Simulation summary

Ag2HgSiSe4 (I-42m) was studied in DD-r²SCANH with spin-orbit coupling, where its excess of the least direct gap over the band gap by DD-r2SCANH equals 0.01 eV.
Within DD-r²SCANH with spin-orbit coupling, BaHfN2 (P4/nmm) is found to have an excess of the least direct gap over the band gap by DD-r2SCANH of 0.00 eV.
Within DD-r²SCANH, Sr2HoTaO6 (Fm-3m) (remark: 4f levels left out) is found to have an excess of the least direct gap over the band gap by DD-r2SCANH of 0.00 eV.
Ag2HgSiTeSe3 (P1) was studied in DD-r²SCANH with spin-orbit coupling, where its excess of the least direct gap over the band gap by DD-r2SCANH equals 0.00 eV.
Within DD-r²SCANH with spin-orbit coupling, ordered Mg0.75Zn0.25O (Pm-3m) is found to have an excess of the least direct gap over the band gap by DD-r2SCANH of 1.07 eV.
CaMg2Bi2 (P-3m1) was studied in DD-r²SCANH with spin-orbit coupling, where its excess of the least direct gap over the band gap by DD-r2SCANH equals 0.03 eV.
Ba(AsF6)(BF4) (Pnma) was studied in DD-r²SCANH with spin-orbit coupling, where its excess of the least direct gap over the band gap by DD-r2SCANH equals 0.00 eV.
Within DD-r²SCANH with spin-orbit coupling, Cu2MgGeSe4 (I-42m) is found to have an excess of the least direct gap over the band gap by DD-r2SCANH of 0.00 eV.
chalcopyrite CuAlTe2 was studied in DD-r²SCANH with spin-orbit coupling, where its excess of the least direct gap over the band gap by DD-r2SCANH equals 0.02 eV.
Within DD-r²SCANH with spin-orbit coupling, Ca2PbO4 (Pbam) is found to have an excess of the least direct gap over the band gap by DD-r2SCANH of 0.28 eV.
Within DD-r²SCANH with spin-orbit coupling, ScSe2 (C2/m) is found to have an excess of the least direct gap over the band gap by DD-r2SCANH of 0.73 eV.
SnWO4 (Pnna) was studied in DD-r²SCANH with spin-orbit coupling, where its excess of the least direct gap over the band gap by DD-r2SCANH equals 0.04 eV.
Within DD-r²SCANH with spin-orbit coupling, monoclinic Rb2KYF6 is found to have an excess of the least direct gap over the band gap by DD-r2SCANH of 0.05 eV.
CdSiAsP (I212121) was studied in DD-r²SCANH with spin-orbit coupling, where its excess of the least direct gap over the band gap by DD-r2SCANH equals 0.00 eV.
ScInO3 (Ibca) was studied in DD-r²SCANH with spin-orbit coupling, where its excess of the least direct gap over the band gap by DD-r2SCANH equals 0.00 eV.
Within DD-r²SCANH with spin-orbit coupling, Ba3Hf2O7 (I4/mmm) is found to have an excess of the least direct gap over the band gap by DD-r2SCANH of 0.05 eV.